When MgCdSe2 (R3m) (on the lattice of MgZnSe2) is calculated with RPBE+U, the calculated direct band gap is 1.657 eV.

We ran GW (G0W0 from PBE) on PbSn₂C₃ (P3m1) (uniaxially strained by -2% along [0001]) and found that its calculated direct band gap is 0.366 eV.

We ran PBE0@PBE on SnPS3 (P21/c) (+1.5% biaxial strain in the (001) plane) and found that its calculated direct band gap is 3.348 eV.

In experiments on BaS (NaCl type, Fm-3m), the smallest direct gap is 3.94 eV (single crystal, 2 K, direct gap at X point). We ran r²SCAN on barium sulfide (BaS) (P6₃/mmc) (from an initial WZ structure) and found that its calculated direct band gap is 3.018 eV.